Simulation summary

DFT-r2SCAN run on Cu4Au3Rh (100) [C2/m], 8.0 Å film finished: average nearest-neighbor distance = 2.569 angstrom, film thickness t from the outermost nuclear positions = 6.277 angstrom, minimum nearest-neighbour distance = 2.520 angstrom
BLYP run on Hf3Si3N8 [C2], neutral N vacancy (site 3 of 4), 28-atom cell finished: total magnetization of the cell = 0.999 Bohr magnetons, maximum spin magnetic moment on a single atom = 0.353 Bohr magnetons